Simulation summary

Compound  Symmetry  Case  Functional  Transition level above valence band (0/-1) [eV]  Transition level below conduction band (0/-1) [eV]
ordered CdTe0.5Se0.5  P-4m2  nitrogen-on-tellurium substitution (N_Te)  HSE  0.06  1.29